First-principles data

BEEF-vdW predicts that monoclinic MnPtO₄ (space group No. 12) has a magnetic moment of 0.50 μ_B/atom.
PBEsol gives orthorhombic TiSn₂ (space group No. 70) a volume of 21.6 Å^3/atom.
SevenNet-0 (machine-learned potential) predicts that ST12 carbon has a bulk modulus K of 529 GPa. Measurements on C (diamond, Fd-3m) find a bulk modulus of 442 GPa (isothermal).
TPSS predicts that trigonal SnPt₂S₂Se₄ (space group No. 164) has a theoretical band gap of 0.00 eV.
HSE06 predicts that hexagonal ScTi₃N₄ (space group No. 194) (on the lattice of YTi3N4) has a theoretical band gap of 0.00 eV.
SG4 predicts that monoclinic Rb₂PbSn₂Se₄ (space group No. 12) (remark: doubtful: it includes the strain energy of another functional's geometry) has a heat of formation of -0.69 eV atom⁻¹.
evGW0@PBEsol gives monoclinic Ga₈N₂AsP₃Sb₂ (space group No. 5) a theoretical minimum direct band gap of 1.462 eV and a median energy of optical excitations of 4.667 eV.
PET-OMat-S (machine-learned potential) gives orthorhombic MoRu₄Co₃ (space group No. 35) a volume of 12.8 Å^3/atom.
AM05 gives tetragonal FeRu₄In₅ (space group No. 123) a magnetic moment of 0.23 μ_B/atom.
r2SCAN+D3(BJ)-ATM gives orthorhombic SrSO (space group No. 44) a volume of 20.8 Å^3/atom.
LDA predicts that tetragonal RuCoSi (space group No. 129) has a density of states N(E) averaged over approximately E_F ± 0.2 eV of 1.325 states/eV per atom and a maximum atom-resolved spin moment of 0.000 μ_B.
MACE-MPA-0 (machine-learned potential) predicts that tetragonal Sc₂RuFeO₆ (space group No. 123) (remark: without LO-TO splitting) has a highest-frequency Γ mode without LO–TO splitting of 789 cm^-1.
GLLB-SC gives triclinic CaAsP₂ (space group No. 2) a theoretical minimum direct band gap of 1.523 eV.
GFN1-xTB (tight binding) predicts that orthorhombic ordered AlAs₀.₈Sb₀.₂ (space group No. 44) (+1.2% biaxial strain in the (001) plane) has a volume of 22.5 Å^3/atom.
HSE06 gives monoclinic BaHfAsPO₈ (space group No. 8) (+2.4% biaxial strain in the (100) plane) an electron band mass of 0.64 m_e.
MACE-MPA-0+D3(BJ) (machine-learned potential) predicts that trigonal Sn₄GeS₄Se₆ (space group No. 156) (remark: without LO-TO splitting) has a highest-frequency Γ mode without LO–TO splitting of 322 cm^-1.
PBEsol gives hexagonal Ti₄AlN₃ (space group No. 194) (+5.4% shear strain between [1-100] and [11-20]) a strain energy E_s of 15.45 meV per atom and a shear stress τ of 8.438 GPa.
HSE06+D3 gives thiourea (CH₄N₂S) (space group No. 62) (at 2 GPa) an electron band mass of 1.31 m_e.
PBEsol predicts that orthorhombic Fe₄CoNi₂ (space group No. 42) (+3% biaxial strain in the (001) plane, other dimensions held) has a density of states N(E) averaged over approximately E_F ± 0.2 eV of 0.884 states/eV per atom, a spin polarization near the Fermi level of -42.52 %, a maximum atom-resolved spin moment of 2.708 μ_B, a strain energy E_s of 25.91 meV per atom and a half-trace of the in-plane stress tensor (compression negative) of 12.07 GPa.
revTPSS gives tetragonal Zr₂MoGe₂ (space group No. 127) (+3% biaxial strain in the (100) plane) (remark: doubtful: the k-mesh, or the interpolation on it, may be too coarse) a density of states N(E) averaged over approximately E_F ± 0.2 eV of 0.333 states/eV per atom.
r2SCAN gives tetragonal La₃ZnN (space group No. 123) a heat of formation of -0.78 eV atom⁻¹.
r2SCAN predicts that trigonal BaHfNb₂O₈ (space group No. 164) has a heat of formation of -3.25 eV atom⁻¹.
WC predicts that orthorhombic AlNbO₄ (aluminum niobate) (space group No. 63) (on the lattice of AlVO4) has a theoretical minimum direct band gap of 3.558 eV.
PBEsol+DMFT predicts that tetragonal Mn₂CoGe (space group No. 123) (-3% biaxial strain in the (001) plane) has a long-time d-shell moment in the paramagnet (maximum over sites) of 2.149 μ_B and a maximum instantaneous local moment of a d shell of 2.727 μ_B.